{"compound": "monoclinic VS₃(103̄) slab", "space_group": "P2₁/m", "system": "outermost layer S (out of VS), subsurface S, S, V (out of VS) and VS, from the bulk band edges", "method": "r2SCAN+rVV10", "conduction band minimum below the vacuum level [eV]": 4.63}
{"compound": "chalcopyrite copper indium sulfide(101) slab", "system": "outermost layer Cu, subsurface S, from the bulk band edges", "method": "HSE06", "conduction band minimum below the vacuum level [eV]": 4.69, "experiment": "CuInS2 (chalcopyrite, I-42d): electron affinity 4.04 eV"}
{"compound": "monoclinic AuGeP(110) slab", "space_group": "C2", "system": "outermost layer P, subsurface Au, from the bulk band edges", "method": "r2SCAN", "conduction band minimum below the vacuum level [eV]": 4.91}
{"compound": "LaI3", "space_group": "Cmcm", "system": "(021) surface, ending in I over La, from the bulk band edges", "method": "r2SCAN+rVV10", "conduction band minimum below the vacuum level [eV]": 4.17}
{"compound": "orthorhombic CsTmCdTe₃(010) slab", "space_group": "Cmcm", "system": "outermost layer half a layer of Cs, subsurface 2 Te, from the bulk band edges", "method": "r2SCAN+rVV10", "remark": "4f levels left out", "conduction band minimum below the vacuum level [eV]": 0.91}
{"compound": "orthorhombic barium digermanate(133) slab", "space_group": "Cmce", "system": "outermost layer 2 O (out of Ba₂O₁₀), subsurface Ba₂O₈ (out of Ba₂O₁₀) and 4 Ge, from the bulk band edges", "method": "HSE06", "conduction band minimum below the vacuum level [eV]": 3.93}
{"compound": "monoclinic Ag₅BiO₄(101̄) slab", "space_group": "P2₁/c", "system": "outermost layer half a layer of Ag, subsurface O, O, Ag₂Bi, Ag₂O₄, Ag₂Bi, O, O and 4 Ag, from the bulk band edges", "method": "r2SCAN", "conduction band minimum below the vacuum level [eV]": 3.23}
{"compound": "MnTiSb2O8", "space_group": "Cmmm", "system": "(010) surface, ending in 2 O over MnTiSb2O4, from the bulk band edges", "method": "r2SCAN+U", "conduction band minimum below the vacuum level [eV]": 5.49}